Simulation summary

Al3 Li2 Ni1 Zr3 in P-62m, #189; TASK; near-Fermi-level density of states (DOS, window half-width ≈ 0.4 eV): 0.446 states/eV per atom
Ge3 Ir4 La2 Ti1 in C222, #21, Cu at the Ir position (site 1 of 3), 1 out of 12; TM; near-Fermi-level density of states (DOS, window half-width ≈ 0.4 eV): 0.703 states/eV per atom
TiMo11 in Cmmm; DFT (PBEsol); K0: 265 GPa
Al2 Mg3 Pd4 in P-3m1, #164; DFT (PBEsol); volume: 15 Å³ per atom
(010)-oriented Hf2 Ru1 Si2 surface in C2/m, #12, film 4.0 angstroms in thickness; HSE06 hybrid DFT; vacuum work function: 4.4 eV
GdNbO4 in C2/c, Br substituting for O (3-fold site), 1 in 16; DFT (PBEsol); unit-cell parameter a: 7.218 Å; unit cell dimension b: 11.35 Å; unit-cell parameter c: 5.182 Å; average distance from the dopant site to its nearest neighbor: 2.520 Å; atomic volume change ΔΩ/Ω0: 6.350 %
(010)-oriented Co1 Fe2 Mn3 surface in Cmm2, #35, film 3.9 angstroms in thickness; HSE06 hybrid DFT (remark: doubtful: it includes the strain energy of another functional's geometry); surface formation energy: 1.9 J m-2
Al2SnO5 in Cmcm, neutral O vacancy (next to 2 Al and 1 Sn), 48-atom cell; HSE06 hybrid DFT; mean outward relaxation of the nearest neighbours around the defect: -0.063 Å; maximum host-atom displacement Δr_max: 0.594 Å
Ag1 Hf1 Zn1 in I4mm, #107; mBEEF (remark: doubtful: it includes the strain energy of another functional's geometry); formation energy: -0.1 eV atom⁻¹
Ag1 Au1 Sc1 Y1 in F-43m, #216; HISS; computed band gap Eg: 0.0 eV
(100)-oriented Fe2 Ni5 surface in C2/m, #12, film 5.0 angstroms in thickness; DFT (PBEsol); near-Fermi-level density of states (DOS, window half-width ≈ 0.2 eV): 1.215 states/eV per atom; degree of spin polarisation around EF: -70.25 %; highest spin magnetic moment among all atomic sites: 2.753 Bohr magnetons
C2 Ge3 Si7 in P3m1, #156; GFN1-xTB (tight binding); near-Fermi-level density of states (DOS, window half-width ≈ 0.4 eV): 0.144 states/eV per atom